Crystal  Space group  Theory  Mixing energy relative to CuInS2 and AgInS2 in the I-42d structure [meV atom⁻¹]
tetragonal CuAgIn2S4  I-4  DFT (LDA)  3.339